When gallium on the silicon site near the interface of Si3N4 on polar-face GaN (5.6 Å into amorphous Si3N4 from interface 1 (Ga face, (0001), of GaN), site bonded to 4 N) is calculated with HSE06 hybrid DFT (remark: one site in one model; a metastable level; this method missed its lab check), the E(0/-1) − EV, with EV of GaN is 1.51 eV, the energy from the 0/-1 defect transition level up to the GaN CBM is 1.70 eV, the 0/-1 trap level above the valence band edge of amorphous Si3N4 is 1.14 eV and the trap level (0/-1) below EC of a-Si3N4 is 3.31 eV.
We ran HSE06 hybrid DFT on an N vacancy near the interface of a SiO2 layer on the polar faces of GaN (Ga-face GaN(0001)/SiO2, interface no. 1, 1.3 Å on the GaN side) (remark: one site in one model; the defect moves or rebonds away from this site; includes a wider rearrangement of the stack; an unsure charge correction; this method missed its lab check) and found that its E(+3/+1) − EV, with EV of GaN is 2.10 eV.
We ran TASK on O-vacancy defect near the interface between Al2SiO5 and GaN(0001) (5.0 Å deep in amorphous Al2SiO5, from the Ga-face GaN(0001) interface (no. 1), at a site with bonds to 2 Al and 1 Si) (remark: one site in one model; a metastable level in HSE06; the same calculation in HSE06 missed its lab check) and found that its E(+1/0) − EV, with EV of GaN is 1.63 eV.
When a Ga vacancy near the interface of pseudomorphic Al0.5Ga0.5N on GaN(0001) (4.1 Å into the Al0.5Ga0.5N from interface 1, the Ga face, (0001), of GaN against Al0.5Ga0.5N, at a site bonded to 4 N) is calculated with HSE06 hybrid DFT (remark: one site in one model; the defect moves or rebonds away from this site; not converged with the cell's size; this method missed its lab check), the E(+4/+3) − EV, with EV of GaN is 0.05 eV, the energy from the +4/+3 defect transition level up to the GaN CBM is 3.16 eV, the E(+4/+3) − EV, with EV of Al0.5Ga0.5N is 0.32 eV and the energy from the +4/+3 defect transition level up to the Al0.5Ga0.5N CBM is 3.83 eV.
We ran r2SCAN meta-GGA on V_Ga near the interface of HfO2 with the (0001) face of GaN (d = 4.2 Å from interface 2 into GaN, (000-1) N-face of GaN abutting HfO2, NN: 4 N) (remark: one site in one model; the defect moves or rebonds away from this site; includes a wider rearrangement of the stack; not converged with the cell's size; the same calculation in HSE06 missed its lab check) and found that its E(+4/+3) − EV, with EV of GaN is 0.00 eV.
We ran r2SCAN meta-GGA on gallium vacancy near the heterointerface of pseudomorphic Al0.25Ga0.75N grown on GaN(0001) (depth 4.2 Å in Al0.25Ga0.75N from interface 1, GaN Ga-face (0001) contacting Al0.25Ga0.75N, bonded to 4 N) (remark: one site in one model; a metastable level in HSE06; a broken-symmetry spin state; the same calculation in HSE06 missed its lab check) and found that its E(+1/0) − EV, with EV of GaN is 0.02 eV.
When a Ga vacancy with added H near the interface of Al2O3 on GaN(0001) (3.4 Å into the GaN from interface 1, the Ga face, (0001), of GaN against Al2O3) is calculated with r2SCAN meta-GGA (remark: one site in one model; the same calculation in HSE06 missed its lab check), the E(-1/-2) − EV, with EV of GaN is 1.34 eV.